DFT results

ordered CdS0.2Te0.8 (No. 8) was studied in LDA, where its calculated widest gap near the Fermi level equals 0.300 eV and its calculated gap between filled and empty levels equals 0.300 eV.
Ga substituting for Mg in ordered Mg0.2Hg0.2Zn0.6Te (No. 160) (1 in 4) was studied in HSE06, where its calculated widest gap near the Fermi level equals 0.812 eV and its calculated gap between filled and empty levels equals 0.000 eV.
Si substituting for vanadium in WV2HfO10 (No. 75) (1 in 4) was studied in HSE06, where its calculated widest gap near the Fermi level equals 2.020 eV, its calculated gap between filled and empty levels equals 0.116 eV, its net spin moment of the cell equals 1 μB and its largest spin moment on one atom equals 0.396 μB.
Within B1WC, tavorite-type HFeSO5 (remark: not the ground state) is found to have a calculated widest gap near the Fermi level of 2.181 eV, a calculated gap between filled and empty levels of 2.181 eV and a largest spin moment on one atom of 4.240 μB. As measured, HFeSO5 (Pnma) has an ordered moment of 4.55 μB (for Fe, 4.2 K, neutron powder diffraction).
Within DD-r²SCANH, SrReO3 (C2/m) is found to have a calculated widest gap near the Fermi level of 2.641 eV and a calculated gap between filled and empty levels of 2.641 eV.
Within HSE06, a neutral Cd monovacancy (site 4 of 5) in ZnCd5S3Se3 (No. 8) (24-atom cell) is found to have a calculated widest gap near the Fermi level of 1.610 eV, a calculated gap between filled and empty levels of 0.000 eV, a net spin moment of the cell of 2 μB and a largest spin moment on one atom of 0.396 μB.
Within AM05, Te substituting for S in ZnBeS2 (No. 115) (1 in 16) is found to have a calculated widest gap near the Fermi level of 2.524 eV and a calculated gap between filled and empty levels of 2.524 eV.
Within HSE06, CsRbAs3 (Fmmm) is found to have a calculated widest gap near the Fermi level of 0.890 eV and a calculated gap between filled and empty levels of 0.890 eV.
A neutral N vacancy (site 2 of 3) in In6N5As (Cm) (36-atom cell) was studied in HSE06, where its calculated widest gap near the Fermi level equals 0.688 eV and its calculated gap between filled and empty levels equals 0.000 eV.
Within r2SCAN, In2SrO4 (No. 227) is found to have a calculated widest gap near the Fermi level of 2.389 eV and a calculated gap between filled and empty levels of 2.389 eV. Experimentally, In2SrO4 (tunnel structure, Pnma) has a band gap of 3.6 eV.
AlLaGeO5 (No. 15) was studied in HISS, where its calculated widest gap near the Fermi level equals 6.572 eV and its calculated gap between filled and empty levels equals 6.572 eV.
Mg2Sn2GeO8 (C2/m) was studied in HSE06, where its calculated widest gap near the Fermi level equals 4.120 eV and its calculated gap between filled and empty levels equals 4.120 eV.
SnMnAg2S4 (No. 82) was studied in HSE06, where its calculated widest gap near the Fermi level equals 1.872 eV, its calculated gap between filled and empty levels equals 1.872 eV and its largest spin moment on one atom equals 4.464 μB. When SnMnAg2S4 (monoclinic) is measured, the band gap is 2.0 eV.
Within PBE0-1/3, a neutral N monovacancy in Al2NP (No. 31) (32-atom cell) is found to have a calculated widest gap near the Fermi level of 1.468 eV, a calculated gap between filled and empty levels of 1.468 eV, a net spin moment of the cell of 1 μB and a largest spin moment on one atom of 0.059 μB.
Sb substituting for Se in 2H-WSe2 (P63/mmc) (1 in 16) was studied in HSE06 (remark: doubtful: the k-mesh, or the interpolation on it, may be too coarse), where its calculated widest gap near the Fermi level equals 1.263 eV. As measured, undoped WSe2 (layer-type, P63/mmc) has a band gap of 1.2 eV.
Mg substituting for Bi (next to 3 S and 3 Te) in Bi3Sb3S4Te5 (No. 1) (1 in 6) was studied in r²SCAN+D3(BJ), where its calculated widest gap near the Fermi level equals 0.763 eV and its calculated gap between filled and empty levels equals 0.000 eV.
Within PBE0, tetragonal WO3 (No. 130) is found to have a calculated widest gap near the Fermi level of 3.105 eV and a calculated gap between filled and empty levels of 3.105 eV. In experiments on WO3 (P21/c), the band gap is 2.7 eV (indirect).
cubic SnBaO3 was studied in DD-r²SCANH, where its calculated widest gap near the Fermi level equals 3.563 eV and its calculated gap between filled and empty levels equals 3.563 eV. As measured, it has a band gap of 3.0 eV (perovskite, approximate).
Within LDA, Te substituting for Br (site 1 of 3) in NaGaBr4 (Pnma) (1 in 16) is found to have a calculated widest gap near the Fermi level of 1.907 eV and a calculated gap between filled and empty levels of 0.025 eV.
A neutral Ge-on-Si antisite (site 1 of 4) in SnGeSi4N8 (Pm) (28-atom cell) was studied in HSE06@PBE, where its calculated widest gap near the Fermi level equals 4.218 eV and its calculated gap between filled and empty levels equals 4.218 eV.
Within DD-r²SCANH, a neutral O interstitial in AlMnTlF6 (No. 149) (27-atom cell) (remark: doubtful) is found to have a calculated widest gap near the Fermi level of 5.599 eV, a calculated gap between filled and empty levels of 5.599 eV, a net spin moment of the cell of 13 μB and a largest spin moment on one atom of 4.696 μB.
Within HSE06, O substituting for P (site 3 of 3) in Al7N4P3 (No. 8) (1 in 6) is found to have a calculated widest gap near the Fermi level of 0.660 eV and a calculated gap between filled and empty levels of 0.000 eV.
A neutral Te vacancy in Cd7Se5Te2 (I-4m2) (28-atom cell) was studied in vdW-DF-cx, where its calculated widest gap near the Fermi level equals 0.742 eV and its calculated gap between filled and empty levels equals 0.742 eV.
Within r²SCANh, Sn substituting for Sb in Ca2ScSbO6 (P21/c) (1 in 4) is found to have a calculated widest gap near the Fermi level of 5.077 eV, a calculated gap between filled and empty levels of 0.000 eV, a net spin moment of the cell of 1 μB and a largest spin moment on one atom of 0.148 μB.